Relaxed structures from a DFT study of these cases:
- an O vacancy with added H near the interface of Al2O3 on 4H-SiC(0001)
- an O vacancy near the interface of Al2O3 on 4H-SiC(0001)

They can include metastable forms and reference structures, such as a clean host or a free molecule. Learned potentials proposed many of the starting structures, and made any amorphous part.

A periodic cell (Al50C75H5O80Si75, charge +3), relaxed in r2SCAN:
285
Lattice="11.0974 0 0 -0.4268 11.0892 0 0.2194 0.2714 24.2736" pbc="T T T"
C 8.175 0.786 0.122
C 10.322 3.067 0.221
C 7.312 3.734 0.209
C 4.279 4.425 0.169
C 6.481 6.645 0.221
C 0.44 8.194 0.209
C 5.583 9.618 0.175
C 0.056 0.08 0.291
C 5.173 1.505 0.31
C 3.426 7.498 0.269
C 8.679 8.903 0.25
C 2.585 10.464 0.289
C 2.21 2.324 0.376
C 1.289 5.22 0.37
C 9.46 5.966 0.422
Si 6.483 0.254 0.794
Si 8.605 2.51 0.783
Si 5.606 3.259 0.831
Si 4.738 6.175 0.753
Si 6.892 8.389 0.774
Si 9 10.672 0.845
Si 0.457 1.829 0.878
Si 7.73 5.437 0.889
Si 1.704 6.999 0.859
Si 3.923 9.194 0.891
Si 0.873 9.886 0.879
Si 3.491 1.061 0.977
Si 2.638 4.042 0.995
Si 10.706 4.727 1.046
Si 9.915 7.685 0.979
C 6.476 0.287 2.721
C 8.608 2.512 2.723
C 5.609 3.259 2.746
C 4.742 6.214 2.7
C 6.916 8.429 2.705
C 3.481 1.048 2.826
C 0.501 1.794 2.778
C 2.626 4.014 2.846
C 7.74 5.46 2.78
C 1.759 6.954 2.772
C 9.892 7.694 2.836
C 3.898 9.192 2.772
C 0.923 9.915 2.774
C 9.033 10.657 2.75
C 10.728 4.73 2.88
Si 6.902 2.02 3.347
Si 5.195 7.935 3.337
Si 1.765 0.547 3.407
Si 9.881 1.294 3.378
Si 3.922 2.78 3.423
Si 9.007 4.227 3.415
Si 6.027 4.987 3.37
Si 3.056 5.748 3.405
Si 0.072 6.466 3.448
Si 8.172 7.192 3.385
Si 2.195 8.678 3.396
Si 10.311 9.428 3.401
Si 7.327 10.153 3.356
Si 4.353 10.9 3.396
Si 0.921 3.5 3.452
C 1.778 0.545 5.309
C 9.893 1.294 5.29
C 6.904 2.026 5.272
C 3.92 2.768 5.319
C 0.932 3.5 5.338
C 9.03 4.243 5.308
C 6.039 4.991 5.282
C 3.062 5.731 5.31
C 0.08 6.461 5.334
C 8.182 7.199 5.285
C 5.196 7.938 5.261
C 2.205 8.675 5.299
C 10.323 9.425 5.296
C 7.332 10.156 5.273
C 4.346 10.898 5.3
Si 6.483 0.302 5.875
Si 3.486 1.039 5.909
Si 0.503 1.776 5.931
Si 8.61 2.525 5.895
Si 5.632 3.268 5.896
Si 2.64 4.002 5.931
Si 10.743 4.734 5.934
Si 7.751 5.479 5.9
Si 4.768 6.221 5.907
Si 1.785 6.954 5.936
Si 9.891 7.698 5.907
Si 6.905 8.426 5.874
Si 3.913 9.164 5.89
Si 0.932 9.907 5.919
Si 9.046 10.653 5.884
C 6.487 0.303 7.816
C 3.49 1.036 7.817
C 0.515 1.772 7.834
C 8.617 2.536 7.796
C 5.643 3.278 7.804
C 2.647 3.995 7.834
C 10.751 4.735 7.831
C 7.768 5.484 7.796
C 4.773 6.222 7.815
C 1.79 6.946 7.836
C 9.898 7.701 7.798
C 6.913 8.422 7.775
C 3.911 9.165 7.805
C 0.944 9.896 7.822
C 9.059 10.648 7.783
Si 8.236 0.808 8.346
Si 5.625 9.625 8.345
Si 5.185 1.567 8.366
Si 10.327 3.007 8.438
Si 7.351 3.782 8.435
Si 4.353 4.499 8.437
Si 9.473 5.984 8.432
Si 6.487 6.696 8.418
Si 0.503 8.17 8.447
Si 8.62 8.925 8.398
Si 2.638 10.401 8.448
Si -0.327 11.127 8.436
Si 2.223 2.274 8.457
Si 1.363 5.22 8.46
Si 3.49 7.442 8.453
C 8.221 0.808 10.261
C 5.216 1.562 10.305
C 10.314 2.989 10.338
C 9.486 6.001 10.315
C 6.494 6.71 10.321
C 8.609 8.937 10.302
C 5.639 9.646 10.277
C -0.327 11.106 10.339
Si 6.506 0.303 10.387
C 2.252 2.264 10.395
C 7.362 3.808 10.367
C 4.366 4.486 10.35
C 1.369 5.201 10.377
C 3.491 7.456 10.381
C 0.504 8.153 10.354
C 2.647 10.406 10.385
Si 6.92 8.424 10.845
Si 0.513 1.756 10.928
Si 8.595 2.53 10.903
Si 5.676 3.292 10.924
Si 10.726 4.735 10.949
Si 4.792 6.221 10.947
Si 3.942 9.184 10.937
Si 9.044 10.652 10.891
Si 3.534 1.033 10.969
Si 2.66 4 10.967
Si 7.819 5.555 11.015
Si 1.772 6.918 10.979
Si 9.883 7.712 10.963
Si 0.931 9.854 10.982
H 0.524 1.703 12.406
H 4.803 6.21 12.443
O 10.597 4.722 12.535
O 8.998 10.737 12.525
O 8.405 2.394 12.55
O 5.662 3.194 12.602
O 7.963 5.779 12.647
O 9.681 7.924 12.62
O 6.861 8.352 12.564
O 4.166 9.342 12.566
O 0.887 9.624 12.627
O 3.793 1.079 12.651
O 2.814 4.02 12.659
O 1.784 6.855 12.651
H 5.99 8.608 12.927
Al 4.088 3.022 13.606
Al 8.151 7.369 13.612
Al 3.886 10.718 13.604
Al 9.497 1.107 13.704
Al 9.444 4.212 13.737
Al 10.022 9.47 13.729
Al 6.941 2.538 13.845
Al 1.694 8.337 13.813
Al 2.503 5.412 13.983
O 10.3 2.66 14.137
O 10.385 11.143 14.395
O 7.827 1.025 14.501
O 7.809 3.866 14.606
O 8.55 8.921 14.603
O 2.554 10.023 14.575
O 5.181 2.062 14.673
O 1.996 1.66 14.845
O 3.943 4.468 14.766
O 2.739 7.08 14.776
O 0.257 8.719 14.839
Al 0.976 11.075 14.922
O 1.229 4.552 14.997
O 9.768 5.388 15.047
O 5.055 10.482 15.031
Al 0.685 2.803 15.082
O 7.529 6.827 15.232
Al 7.899 5.187 15.807
Al 6.602 11.206 15.758
Al 0.112 5.516 16.052
Al 3.788 9.599 16.11
Al 4.707 1.46 16.271
Al 8.054 8.401 16.252
Al 4.44 4.455 16.472
Al 2.778 7.183 16.546
O 10.915 2.407 16.623
O 0.509 10.713 16.636
O 0.929 6.916 16.699
Al 0.279 8.625 16.699
O 6.251 4.397 16.758
O 4.493 8.014 16.816
O 2.26 8.913 16.847
O 6.377 1.405 16.882
O 7.27 10.028 16.865
O 3.426 11.155 16.937
O 4.029 2.833 17.163
O 9.608 8.455 17.172
O 8.918 5.114 17.32
O 3.232 5.565 17.299
Al 0.186 1.011 17.647
Al 6.832 2.954 17.746
O 0.348 4.697 17.676
O 7.233 7.439 17.702
Al 10.029 3.585 17.783
Al 1.878 10.487 17.844
O 8.518 2.664 18.126
Al 5.581 7.785 18.235
O 1.847 1.132 18.356
Al 8.634 6.536 18.377
Al 1.87 5.18 18.469
O 9.59 11.203 18.535
Al 3.268 2.151 18.622
O 0.529 9.088 18.605
Al 7.075 10.325 18.684
O 5.49 9.5 18.864
Al 9.849 9.133 19.028
O 10.675 2.53 19.18
O 2.372 3.578 19.243
O 2.662 10.016 19.318
Al 9.113 1.45 19.422
O 6.125 3.478 19.367
O 9.809 7.277 19.446
O 7.336 0.829 19.534
O 4.589 1.192 19.455
O 5.319 6.474 19.526
O 8.114 9.289 19.611
O 1.672 6.466 19.696
Al 4.27 10.472 19.691
O 8.109 5.536 19.754
Al 1.744 8.444 19.838
Al 6.45 5.14 19.96
Al 1.001 2.84 20.138
Al 5.889 2.058 20.473
O 3.357 8.166 20.601
Al 9.42 6.3 20.936
O 10.16 9.738 20.9
O 1.514 1.364 21.034
Al 4.388 6.921 21.091
O 9.609 1.189 21.203
O 0.635 4.196 21.172
Al 1.489 5.822 21.443
Al 8.493 9.191 21.413
O 4.493 10.347 21.443
Al 11.143 0.267 21.494
O 1.331 9.129 21.517
O 4.405 2.555 21.595
O 3.4 5.479 21.602
O 11.016 6.854 21.746
O 8.27 7.406 21.724
O 7.192 2.345 21.787
O 6.429 5.154 21.788
O 5.716 7.897 21.854
O 9.233 4.7 22.01
O 7.26 10.38 21.965
Al 2.969 1.44 22.136
Al 2.998 9.345 22.054
Al 8.253 0.957 22.389
Al 7.645 3.964 22.517
Al 5.745 9.616 22.483
Al 3.93 4.071 22.611
Al 6.868 6.795 22.569
Al -0.002 8.511 22.553
Al 10.823 4.205 22.736
O 2.745 10.962 23.042
O 0.395 0.37 23.141
O 3.5 8.028 23.11
O 9.382 9.162 23.105
O 2.596 2.825 23.174
O 1.22 5.248 23.217
H 5.364 1.767 23.489
H 9.732 6.286 23.608

A periodic cell (Al50C75H5O80Si75, charge +3), relaxed in r2SCAN:
285
Lattice="11.0974 0 0 -0.4268 11.0892 0 0.2194 0.2714 24.2736" pbc="T T T"
C 8.17 0.78 0.121
C 10.316 3.059 0.219
C 7.306 3.728 0.21
C 4.273 4.419 0.171
C 6.475 6.638 0.223
C 0.435 8.187 0.211
C 5.579 9.612 0.175
C 0.051 0.074 0.292
C 5.166 1.498 0.309
C 3.421 7.49 0.264
C 8.675 8.897 0.252
C 2.58 10.457 0.288
C 2.204 2.317 0.375
C 1.283 5.212 0.368
C 9.453 5.959 0.422
Si 6.477 0.248 0.795
Si 8.598 2.503 0.784
Si 5.6 3.251 0.831
Si 4.732 6.169 0.755
Si 6.886 8.382 0.777
Si 8.994 10.665 0.846
Si 0.451 1.822 0.878
Si 7.723 5.431 0.892
Si 1.699 6.991 0.858
Si 3.917 9.186 0.889
Si 0.866 9.879 0.881
Si 3.485 1.054 0.977
Si 2.631 4.035 0.996
Si 10.698 4.719 1.044
Si 9.908 7.678 0.98
C 6.467 0.278 2.722
C 8.598 2.503 2.724
C 5.6 3.249 2.746
C 4.733 6.205 2.7
C 6.906 8.42 2.706
C 3.471 1.039 2.826
C 0.491 1.785 2.777
C 2.616 4.005 2.846
C 7.73 5.452 2.782
C 1.75 6.945 2.77
C 9.881 7.685 2.836
C 3.889 9.182 2.769
C 0.913 9.906 2.774
C 9.022 10.648 2.751
C 10.718 4.721 2.878
Si 6.891 2.01 3.349
Si 5.185 7.926 3.34
Si 1.754 0.538 3.407
Si 9.871 1.284 3.379
Si 3.912 2.77 3.423
Si 8.997 4.218 3.416
Si 6.017 4.978 3.372
Si 3.047 5.739 3.406
Si 0.061 6.457 3.448
Si 8.161 7.183 3.389
Si 2.185 8.669 3.396
Si 10.3 9.419 3.402
Si 7.316 10.143 3.359
Si 4.343 10.89 3.397
Si 0.91 3.491 3.452
C 1.763 0.534 5.308
C 9.879 1.282 5.29
C 6.889 2.012 5.274
C 3.907 2.757 5.316
C 0.917 3.489 5.337
C 9.015 4.232 5.309
C 6.027 4.979 5.282
C 3.05 5.72 5.31
C 0.065 6.451 5.332
C 8.167 7.189 5.289
C 5.183 7.927 5.262
C 2.193 8.665 5.298
C 10.309 9.414 5.295
C 7.317 10.142 5.276
C 4.331 10.886 5.301
Si 6.467 0.286 5.881
Si 3.471 1.029 5.907
Si 0.488 1.765 5.929
Si 8.595 2.512 5.894
Si 5.618 3.257 5.895
Si 2.626 3.99 5.929
Si 10.728 4.724 5.933
Si 7.737 5.468 5.905
Si 4.757 6.21 5.91
Si 1.771 6.943 5.933
Si 9.876 7.687 5.91
Si 6.888 8.414 5.887
Si 3.9 9.152 5.895
Si 0.917 9.894 5.917
Si 9.03 10.64 5.886
C 6.465 0.283 7.824
C 3.47 1.025 7.814
C 0.495 1.759 7.835
C 8.598 2.521 7.793
C 5.626 3.265 7.802
C 2.63 3.98 7.83
C 10.733 4.723 7.83
C 7.752 5.472 7.801
C 4.762 6.209 7.816
C 1.773 6.932 7.829
C 9.879 7.689 7.799
C 6.893 8.406 7.79
C 3.894 9.151 7.808
C 0.925 9.882 7.816
C 9.038 10.633 7.781
Si 8.214 0.792 8.343
Si 5.166 1.554 8.363
Si 10.305 2.997 8.432
Si 7.334 3.769 8.431
Si 4.334 4.489 8.431
Si 9.455 5.974 8.437
Si 6.474 6.683 8.446
Si 0.486 8.154 8.445
Si 8.598 8.909 8.415
Si 5.605 9.6 8.377
Si 2.618 10.388 8.443
Si -0.349 11.109 8.427
Si 2.203 2.26 8.454
Si 1.348 5.208 8.452
Si 3.474 7.424 8.451
C 8.191 0.788 10.255
C 5.193 1.549 10.299
C 10.284 2.979 10.337
C 4.339 4.474 10.336
C 9.472 5.991 10.32
C 8.585 8.922 10.304
C 5.606 9.62 10.326
C 10.745 11.088 10.33
Si 6.473 0.274 10.383
C 2.223 2.247 10.408
C 7.341 3.788 10.365
C 1.356 5.187 10.362
C 6.485 6.685 10.35
C 3.473 7.429 10.366
C 0.491 8.136 10.351
C 2.622 10.394 10.367
Si 0.476 1.737 10.896
Si 8.562 2.506 10.886
Si 5.643 3.286 10.892
Si 10.722 4.732 10.938
Si 3.895 9.149 10.945
Si 9.017 10.627 10.871
Si 3.515 1.011 10.962
Si 2.64 3.989 10.963
Si 7.814 5.529 11.033
Si 4.778 6.206 10.958
Si 1.762 6.9 10.973
Si 9.865 7.71 10.972
Si 6.903 8.399 10.979
Si 0.914 9.837 10.969
H 0.414 1.668 12.387
O 10.656 4.728 12.528
H 4.748 6.169 12.451
O 8.983 10.781 12.517
O 8.38 2.349 12.557
O 5.621 3.221 12.575
O 1.797 6.837 12.649
O 9.705 7.92 12.633
O 6.898 8.314 12.584
O 3.891 9.26 12.581
O 0.866 9.611 12.617
O 3.798 1.06 12.65
O 2.791 4.014 12.654
O 8.047 5.663 12.686
Al 9.739 1.194 13.544
Al 4.035 3.006 13.609
Al 8.08 7.458 13.575
Al 3.866 10.673 13.578
Al 9.415 4.333 13.686
Al 10.096 9.445 13.736
H 7.389 11.163 13.708
Al 6.887 2.636 13.769
Al 1.749 8.364 13.778
Al 2.518 5.455 13.954
O 10.313 2.747 14.125
O 10.488 11.175 14.324
O 7.824 0.79 14.386
O 5.223 2.088 14.645
O 7.825 3.822 14.638
O 8.587 8.991 14.621
O 2.542 10.09 14.612
O 2.045 1.762 14.826
O 3.943 4.471 14.755
O 2.768 7.115 14.772
O 0.297 8.689 14.839
Al 1.04 11.166 14.945
O 1.249 4.614 14.996
O 5.052 10.483 15.016
Al 0.703 2.884 15.078
O 9.774 5.393 15.07
O 7.575 6.851 15.226
Al 7.923 5.204 15.805
Al 6.56 11.141 15.818
Al 0.127 5.553 16.053
Al 3.785 9.616 16.113
Al 4.73 1.487 16.246
Al 8.089 8.396 16.243
Al 4.452 4.478 16.457
Al 2.799 7.201 16.542
O 10.932 2.425 16.602
O 0.53 10.763 16.629
O 6.263 4.418 16.75
O 0.961 6.93 16.728
Al 0.305 8.635 16.69
O 6.426 1.43 16.825
O 4.502 8.039 16.827
O 2.271 8.938 16.854
O 7.278 10.01 16.901
O 3.458 11.184 16.937
O 4.066 2.848 17.155
O 9.635 8.464 17.173
O 8.917 5.114 17.332
O 3.251 5.582 17.294
Al 0.198 1.049 17.663
Al 6.853 2.984 17.738
O 0.357 4.711 17.668
O 7.246 7.439 17.703
Al 10.041 3.599 17.768
Al 1.885 10.509 17.851
O 8.534 2.67 18.121
Al 5.594 7.79 18.24
O 1.871 1.158 18.357
Al 8.637 6.534 18.388
Al 1.881 5.203 18.46
O 9.603 11.209 18.53
Al 3.297 2.171 18.616
O 0.544 9.109 18.602
Al 7.089 10.314 18.716
O 5.503 9.502 18.883
Al 9.866 9.131 19.028
O 10.703 2.52 19.15
O 2.39 3.595 19.232
O 2.669 10.04 19.324
O 4.612 1.199 19.448
Al 9.123 1.452 19.414
O 6.136 3.485 19.36
O 9.822 7.274 19.447
O 7.351 0.831 19.523
O 5.325 6.48 19.53
O 8.133 9.277 19.621
O 1.68 6.478 19.698
Al 4.279 10.477 19.701
O 8.113 5.537 19.762
Al 1.757 8.454 19.836
Al 6.453 5.147 19.965
Al 1.021 2.844 20.125
Al 5.893 2.07 20.475
O 3.376 8.184 20.588
Al 9.425 6.298 20.941
O 10.171 9.743 20.904
O 1.518 1.367 21.032
Al 4.389 6.929 21.097
O 9.613 1.201 21.195
O 0.636 4.194 21.161
Al 1.488 5.823 21.442
Al 8.506 9.188 21.423
Al 11.146 0.275 21.493
O 1.34 9.117 21.516
O 4.5 10.359 21.452
O 4.403 2.56 21.59
O 3.4 5.484 21.602
O 11.017 6.852 21.75
O 8.274 7.403 21.728
O 7.193 2.347 21.784
O 6.43 5.154 21.791
O 5.722 7.902 21.855
O 9.236 4.694 22.01
O 7.268 10.382 21.959
Al 2.971 1.439 22.137
Al 3.004 9.347 22.055
Al 8.257 0.96 22.387
Al 7.646 3.964 22.52
Al 5.753 9.62 22.485
Al 3.925 4.074 22.613
Al 6.869 6.795 22.573
Al 0.004 8.509 22.556
Al 10.826 4.193 22.732
O 2.738 10.959 23.041
O 0.387 0.369 23.141
O 3.497 8.017 23.102
O 9.383 9.16 23.107
O 2.595 2.821 23.174
O 1.22 5.237 23.213
H 5.359 1.759 23.488
H 9.725 6.278 23.608

A periodic cell (Al50C75H5O80Si75, charge -1), relaxed in r2SCAN:
285
Lattice="11.0974 0 0 -0.4268 11.0892 0 0.2194 0.2714 24.2736" pbc="T T T"
C 8.183 0.769 0.119
C 10.339 3.044 0.19
C 7.331 3.727 0.191
C 4.292 4.418 0.164
C 6.49 6.635 0.214
C 0.448 8.181 0.194
C 8.685 8.888 0.249
C 5.587 9.604 0.168
C 0.061 0.058 0.298
C 5.187 1.497 0.305
C 1.299 5.201 0.333
C 3.437 7.492 0.277
C 2.599 10.453 0.274
C 2.224 2.309 0.366
C 9.468 5.957 0.402
Si 6.491 0.242 0.791
Si 8.619 2.497 0.768
Si 5.623 3.254 0.821
Si 4.748 6.169 0.754
Si 1.711 6.986 0.841
Si 6.897 8.38 0.773
Si 9.005 10.658 0.849
Si 0.469 1.813 0.869
Si 7.742 5.43 0.881
Si 3.93 9.188 0.893
Si 0.885 9.872 0.871
Si 3.503 1.051 0.968
Si 2.647 4.033 0.98
Si 10.713 4.712 1.008
Si 9.924 7.674 0.97
C 6.483 0.288 2.71
C 8.617 2.514 2.705
C 5.621 3.265 2.729
C 4.75 6.217 2.693
C 6.922 8.43 2.696
C 9.035 10.656 2.744
C 3.489 1.052 2.811
C 0.506 1.794 2.763
C 2.631 4.02 2.827
C 10.735 4.731 2.849
C 7.748 5.463 2.769
C 1.764 6.954 2.753
C 9.898 7.694 2.823
C 3.905 9.196 2.765
C 0.931 9.913 2.762
Si 6.909 2.025 3.343
Si 5.202 7.94 3.341
Si 1.772 0.551 3.398
Si 9.884 1.296 3.375
Si 3.931 2.788 3.41
Si 0.925 3.506 3.439
Si 9.015 4.23 3.408
Si 6.035 4.993 3.372
Si 3.062 5.755 3.399
Si 0.078 6.467 3.44
Si 8.178 7.197 3.388
Si 2.202 8.681 3.392
Si 10.315 9.431 3.397
Si 7.331 10.155 3.361
Si 4.36 10.905 3.394
C 5.202 7.954 5.248
C 1.78 0.564 5.284
C 9.89 1.309 5.274
C 6.904 2.043 5.252
C 3.926 2.795 5.288
C 0.933 3.518 5.316
C 9.031 4.256 5.295
C 6.043 5.009 5.273
C 3.066 5.755 5.293
C 0.083 6.477 5.319
C 8.184 7.216 5.28
C 2.21 8.692 5.283
C 10.32 9.441 5.279
C 7.333 10.168 5.26
C 4.349 10.915 5.275
Si 6.483 0.317 5.885
Si 3.496 1.066 5.891
Si 0.5 1.792 5.918
Si 8.604 2.537 5.904
Si 5.636 3.286 5.901
Si 2.645 4.027 5.917
Si 10.742 4.752 5.932
Si 7.754 5.497 5.91
Si 4.773 6.244 5.916
Si 1.789 6.978 5.939
Si 9.893 7.718 5.913
Si 6.904 8.447 5.897
Si 3.925 9.185 5.895
Si 0.928 9.925 5.904
Si 9.039 10.67 5.895
C 6.483 0.327 7.763
C 3.501 1.086 7.759
C 0.505 1.801 7.8
C 8.604 2.551 7.789
C 5.64 3.303 7.79
C 2.647 4.035 7.798
C 10.746 4.762 7.814
C 7.768 5.513 7.795
C 4.775 6.257 7.81
C 1.791 6.983 7.827
C 9.899 7.733 7.793
C 6.906 8.456 7.779
C 3.926 9.201 7.778
C 0.935 9.93 7.778
C 9.047 10.68 7.777
Si 8.187 0.818 8.393
Si 5.213 1.57 8.39
Si 2.219 2.31 8.411
Si 10.311 3.03 8.43
Si 7.342 3.806 8.443
Si 4.353 4.53 8.438
Si 1.361 5.252 8.448
Si 9.473 6.018 8.439
Si 6.488 6.736 8.444
Si 0.506 8.216 8.447
Si 8.609 8.958 8.419
Si 5.632 9.69 8.419
Si 2.647 10.45 8.378
Si -0.336 11.157 8.424
Si 3.498 7.498 8.472
C 2.645 10.503 10.219
C 8.189 0.823 10.264
C 5.223 1.589 10.268
C 2.221 2.33 10.305
C 10.293 3.026 10.317
C 4.349 4.531 10.34
C 1.358 5.242 10.343
C 9.492 6.05 10.317
C 6.496 6.739 10.331
C 8.608 8.974 10.296
C 5.651 9.699 10.3
C -0.324 11.149 10.324
C 7.348 3.836 10.363
C 3.49 7.522 10.384
C 0.519 8.225 10.357
Si 6.486 0.328 10.88
Si 3.515 1.113 10.863
Si 0.509 1.806 10.895
Si 8.568 2.53 10.893
Si 5.644 3.304 10.919
Si 2.643 4.033 10.945
Si 10.723 4.768 10.941
Si 1.015 9.945 10.918
Si 9.036 10.689 10.885
Si 7.818 5.581 11.017
Si 4.785 6.275 10.963
Si 1.783 6.961 10.956
Si 9.891 7.783 10.966
Si 6.903 8.465 10.967
Si 3.937 9.325 11.015
H 6.469 0.352 12.371
H 0.538 1.782 12.373
H 4.786 6.226 12.45
O 3.569 1.131 12.541
O 8.356 2.4 12.537
O 10.6 4.706 12.527
O 9.055 10.764 12.528
O 5.598 3.171 12.578
O 2.746 3.946 12.628
O 1.732 6.79 12.591
O 9.762 7.994 12.624
O 6.925 8.328 12.568
O 1.319 9.858 12.565
O 8.049 5.732 12.663
Al 3.089 10.353 13.129
Al 4.007 2.771 13.571
Al 8.078 7.466 13.576
Al 9.471 1.118 13.706
Al 9.311 4.295 13.658
Al 6.875 2.475 13.849
Al 10.056 9.492 13.777
Al 1.839 7.969 13.897
O 3.402 8.79 14.046
O 10.155 2.711 14.135
Al 2.441 5.093 14.067
O 10.45 11.182 14.384
O 7.881 1.016 14.575
O 5.244 1.984 14.629
O 7.713 3.878 14.583
O 8.615 8.953 14.644
O 0.37 8.677 14.739
O 1.854 1.965 14.85
O 3.881 4.24 14.755
O 2.693 10.891 14.821
O 2.569 6.644 14.886
Al 1.443 0.283 15.001
O 9.698 5.4 15.037
Al 0.454 2.888 15.135
O 1.06 4.539 15.065
O 7.531 6.873 15.232
O 5.105 10.569 15.61
Al 3.722 9.486 15.663
Al 7.863 5.201 15.777
Al 6.708 11.22 15.889
Al 4.773 1.155 16.145
Al 0.014 5.551 16.108
Al 8.088 8.404 16.255
Al 4.44 4.341 16.428
Al 2.781 7.081 16.571
Al 0.325 8.635 16.611
O 10.758 2.357 16.673
O 2.278 8.943 16.694
O 0.489 10.75 16.651
O 6.261 4.458 16.774
O 0.889 6.924 16.774
O 4.437 7.846 16.813
O 6.441 1.42 16.941
O 7.443 10.034 16.951
O 4.199 2.738 17.095
O 9.66 8.444 17.16
O 3.683 0.348 17.312
O 8.936 5.124 17.306
O 3.224 5.441 17.294
Al 11.202 0.963 17.67
Al 6.761 2.969 17.724
O 0.321 4.653 17.705
O 7.256 7.437 17.71
Al 9.975 3.576 17.846
Al 1.868 10.428 17.855
O 8.447 2.706 18.227
Al 5.566 7.743 18.163
Al 3.326 1.878 18.373
Al 1.909 5.028 18.445
Al 8.639 6.521 18.369
O 1.655 1.118 18.548
O 0.559 9.07 18.59
O 9.536 11.175 18.59
Al 7.109 10.281 18.718
O 5.519 9.445 18.854
Al 9.868 9.093 18.999
O 2.46 3.431 19.124
O 10.61 2.536 19.249
O 2.682 9.904 19.319
O 6.116 3.457 19.394
O 9.833 7.246 19.435
Al 9.079 1.456 19.461
O 5.353 6.436 19.509
O 7.338 0.769 19.612
O 4.583 1.145 19.574
O 8.141 9.228 19.642
Al 4.283 10.442 19.63
O 1.702 6.364 19.658
O 8.134 5.513 19.751
Al 1.753 8.372 19.826
Al 6.474 5.104 19.939
Al 1.109 2.651 19.982
Al 5.898 2.026 20.472
O 3.328 8.058 20.637
Al 9.456 6.258 20.916
O 10.187 9.681 20.925
Al 4.429 6.856 21.039
O 1.538 1.289 21.097
O 0.764 4.054 21.121
O 9.619 1.131 21.235
Al 1.535 5.726 21.38
Al 8.512 9.145 21.418
O 4.501 10.256 21.407
O 1.347 9.099 21.509
Al 10.738 11.314 21.5
O 3.449 5.429 21.59
O 4.467 2.539 21.654
O -0.039 6.806 21.713
O 8.309 7.351 21.736
O 7.224 2.316 21.796
O 6.478 5.121 21.781
O 5.734 7.838 21.842
O 9.303 4.635 21.975
Al 3.016 9.302 22.022
O 7.269 10.318 21.99
Al 3.025 1.418 22.108
Al 8.255 0.907 22.387
Al 7.697 3.931 22.495
Al 0.01 8.48 22.52
Al 5.738 9.559 22.471
Al 3.957 4.037 22.611
Al 6.891 6.753 22.562
Al 10.906 4.092 22.657
O 2.781 10.94 23.031
O 3.54 8.043 23.13
O 9.384 9.12 23.11
O 0.376 0.298 23.155
O 2.619 2.792 23.17
O 1.25 5.198 23.177
H 5.38 1.762 23.486
H 9.743 6.262 23.588
